Computed values

| formula | symmetry | case | method | remark | result | lab value |
|---|---|---|---|---|---|---|
| Cd2SiS4 | I-42m, No. 121 | keeping the Hg2SiS4 lattice | HSE06 hybrid DFT | - | computed bandgap 3.20 eV | - |
| Rb2K3LiO2Te | Pmm2, No. 25 | - | DFT-LDA | - | CBM effective mass 0.36 m_0 | - |
| Na4GaCl5 | C2/m, No. 12 | - | GGA-PBEsol | - | bulk modulus B_0 26 GPa | - |
| In3GaAsPSb2 | Cm, No. 8 | (001)-plane biaxial strain: -0.5% | r2SCAN meta-GGA | - | longest In–X distance (X = first-shell neighbor) 2.834 angstrom; ε_zz (z normal to the (001) plane) 0.417 % | - |
| Ba2Hg3Ga | Pmm2, No. 25 | - | HSE06 hybrid DFT | without LO-TO splitting | maximum zone-center phonon frequency (no LO-TO splitting) 134 1/cm | - |
| InAl2P2As | P3m1, No. 156 | +4.5% biaxial strain in (10-10), no Poisson relaxation | HSE06 hybrid DFT | - | computed bandgap 1.13 eV | - |
| SrCdZn2In | Imm2, No. 44 | - | HSEsol | - | atomic volume 23.1 Å³/atom | - |
| PtNiAgAl3 | P4mm | - | HSE06 hybrid DFT | - | lowest zone-center optical phonon frequency (negative if imaginary) 63.35 1/cm | - |
| InGa3O6 | Cm, No. 8 | - | DFT-LDA | - | atomic volume 11.2 Å³/atom | - |
| Rb4PI | R-3m | - | PET-OMat-S (machine-learned potential) | - | atomic volume 52.3 Å³/atom | - |
| Lu2Ag2Se3S | Cm, No. 8 | at p = 2 GPa | GGA-PBEsol | - | lowest zone-center optical phonon frequency (negative if imaginary) 51.38 1/cm; mean electronic dielectric constant ε_∞ 8.917; isotropically averaged refractive index n(λ → ∞) 2.986 | - |
| MgCd4Te5 | I-4m2, No. 119 | (001)-plane biaxial strain: -3% | GGA-PBEsol | - | lowest zone-center optical phonon frequency (negative if imaginary) 26.65 1/cm | - |
| Zr2Ti2PbGa | I4mm, No. 107 | - | r2SCAN meta-GGA | - | atomic volume 20.3 Å³/atom | - |
| AuGeAs | P3m1 | - | r2SCAN meta-GGA | - | formation energy from the elements 0.13 eV/atom | - |
| MgMn2O3 | Immm, No. 71 | - | TM | not the ground state | average DOS within approximately ±0.4 eV of the Fermi level 0.178 states/eV per atom; spin polarization ratio near the Fermi energy 42.73 %; maximum spin magnetic moment on a single atom 4.447 μB | - |
| Mg3HfTi2N6 | C2/m, No. 12 | - | r2SCAN+D3(BJ)-ATM | - | mean electronic dielectric constant ε_∞ 9.110; isotropically averaged refractive index n(λ → ∞) 3.018 | - |
| V6PtNi | Pm-3, No. 200 | - | vdW-DF-cx | - | average DOS within approximately ±0.2 eV of the Fermi level 1.393 states/eV per atom | - |
| La8AgAuAl2 | I4/mmm | - | BEEF-vdW | - | atomic volume 30.8 Å³/atom | - |
| MgHg6Se5Te2 | R3m, No. 160 | - | N12 | - | atomic volume 30.8 Å³/atom | - |
| InBr2I | P63/mmc | - | HISS | - | atomic volume 49.3 Å³/atom | - |
| La2IrAg | P21/m | - | AM05 | doubtful: it includes the strain energy of another functional's geometry | formation energy from the elements -0.48 eV/atom | - |
| Hf4PbGe | I422, No. 97 | - | GGA-PBEsol | - | C33 232.9 GPa; C44 90.27 GPa; polycrystalline Poisson's ratio ν (Hill average) 0.254; speed of sound (longitudinal, polycrystalline) 4.140 km/s; speed of sound (shear waves, polycrystal) 2.378 km/s; Debye temperature from elastic wave velocities 286.6 K | - |
| TlInCd2F4Cl2 | I4mm | - | GGA-PBEsol | - | lowest zone-center optical phonon frequency (negative if imaginary) 45.69 1/cm; mean electronic dielectric constant ε_∞ 3.774; isotropically averaged refractive index n(λ → ∞) 1.943 | - |
| K4Cu4SeS3 | Imm2, No. 44 | (010)-plane biaxial strain: -2.4% | DD-RSH-CAM | - | computed minimum direct band gap 1.974 eV | - |
| B6P2AsSb3 | P3m1, No. 156 | - | PET-OMat-S (machine-learned potential) | without LO-TO splitting | maximum zone-center phonon frequency (no LO-TO splitting) 731 1/cm | - |
| Sc2Te | P63/mmc | - | rMS-RPBEl | - | average DOS within approximately ±0.2 eV of the Fermi level 1.813 states/eV per atom | - |
| BaSnS2 | Pm, No. 6 | - | PET-MAD-S 1.6 (machine-learned potential) | - | bulk modulus B_0 37 GPa | - |
| Mg2AuGaS4 | I-42m | - | HSE06 hybrid DFT | - | computed minimum direct band gap 2.649 eV; hole effective mass m_h* harmonically averaged over directions 1.906 m_0 | - |
| B2AsSb | P-4m2, No. 115 | applied [100]–[001] shear of +4.5% | PET-OMat-S (machine-learned potential) | - | ΔE vs. the undeformed cell 11.25 meV/atom; shear stress τ 4.861 GPa | - |
| Ni2In-type Co2Ge | - | - | HSE06 hybrid DFT | - | computed bandgap 0.00 eV | band gap = 0 eV (hexagonal, metallic, no gap) |
| CsRbCd2P2 | P4mm, No. 99 | - | evGW0@PBEsol | - | computed bandgap 1.09 eV | - |
| TaVCo2Sb2 | P-4m2, No. 115 | - | r2SCAN meta-GGA | - | magnetic moment per atom 0.33 Bohr magnetons per atom | - |